DFT results

polar orthorhombic (Pca21) Hf0.5Zr0.5O2 with Mg on 3.12% of the cation sites and compensating vacancies on 1.56% of the O sites, (001) film at 0% biaxial strain, one quasi-random Zr16Hf15MgO63 cell, lowest unconstrained path found for polarization reversal in 32 formula units / HSE06 on r²SCAN+rVV10 geometries / calculated electronic band gap (at the transition state) 5.61 eV
polar orthorhombic (Pca21) ZrO2 with Y on 6.25% of the cation sites, Ge on 3.12% of the cation sites and compensating vacancies on 1.56% of the O sites, stress-free, one quasi-random Zr29Y2GeO63 cell / r2SCAN (remark: not checked against measurements) / calculated electronic band gap (counting any defect levels) 4.08 eV
polar orthorhombic (Pca21) ZrO2 with Sr on 3.12% of the cation sites and compensating vacancies on 1.56% of the O sites, (111) film at +3% biaxial strain, one quasi-random Zr31SrO63 cell, uniform polarization reversal with oxygen crossing the cation planes, through Pbcm / HSE06 on r²SCAN+rVV10 geometries / calculated electronic band gap (at the transition state) 4.89 eV
Sn-doped polar orthorhombic (Pca2_1) ZrO2 with Sn on 6.25% of the cation sites and uncompensated vacancies on 3.12% of the O sites, stress-free, one quasi-random Zr30Sn2O62 cell / HSE06 (remark: not checked against measurements) / calculated electronic band gap (counting any defect levels) 3.42 eV